When TcBa$_{2}$Se$_{4}$ [I4/mmm, no. 139] (biaxial ε$_{∥}$ = +2.4%, (100) plane) is calculated with PET-OMAD-S (machine-learned potential), the mean atomic volume is 28 Å³/atom.
When C$_{6}$H$_{16}$O$_{14}$ [P$\bar{1}$, no. 2] is calculated with HISS, the effective mass of electrons is 0.68 m₀.
When NiCo$_{4}$Fe$_{4}$Mn [P4mm, no. 99] is calculated with DFT (r2SCAN), the net magnetic moment μ is 2.1 μB per atom.
We ran DFT (r2SCAN) on Ni$_{8}$W [I4/mmm, no. 139] (uniaxial strain ∥ [100]: -1.2%) and found that its N(E) within ~0.2 eV of E$_{F}$ is 1.180 states/eV per atom, its strain energy is 1.365 meV atom⁻¹ and its stress along the uniaxial loading direction (positive for tension) is -3.549 GPa.
When PbZnCu$_{2}$S$_{4}$ [Ama2, no. 40] is calculated with TPSS, the N(E) within ~0.4 eV of E$_{F}$ is 0.446 states/eV per atom.
When La6TiNbBi10 [P-31m] (+1% biaxial strain in the (0001) plane, other dimensions held) is calculated with DFT (PBEsol) (remark: doubtful), the strain energy is 2.255 meV atom⁻¹.
When yttrium tantalate (YTaO$_{4}$) [P2$_{1}$, no. 4] is calculated with LAK (remark: doubtful: it includes the strain energy of another functional's geometry), the energy difference ΔE with respect to the P2/c phase is 112.1 meV atom⁻¹.
When calcium ferrite-type CaAl2O4 [Pnma] (+3% biaxial strain in the (001) plane, other dimensions held) is calculated with DFT (r2SCAN) (remark: doubtful), the strain energy is 23.05 meV atom⁻¹.
We ran DFT (PBEsol) on Al$_{3}$FeZr$_{2}$ [R$\bar{3}$m, no. 166] (moments aligned in the same direction) and found that its N(E) within ~0.4 eV of E$_{F}$ is 0.956 states/eV per atom, its spin polarisation of the electronic states near the Fermi level is -8.41 % and its maximum atom-resolved spin moment is 1.717 μ_B.
We ran HSEsol on LiAgTlAlS4 [I-4] and found that its theoretical band gap is 2.2 eV.
We ran DFT (r2SCAN) on lithium ytterbium sulfide (LiYbS$_{2}$) [R$\bar{3}$m, no. 166] (remark: 4f levels left out) and found that its directional harmonic mean hole mass ⟨1/m$_{h}$*⟩⁻¹ is 0.859 m₀.
When Ba2HfBiO6 [P-1] is calculated with optPBE-vdW, the N(E) within ~0.2 eV of E$_{F}$ is 0.245 states/eV per atom.